First-principles data

Task: estimate the DFT (PBEsol) result for LaCu$_{6}$Si$_{2}$ (P4/mmm, No. 123).
Answer: energy of formation -0.31 eV/atom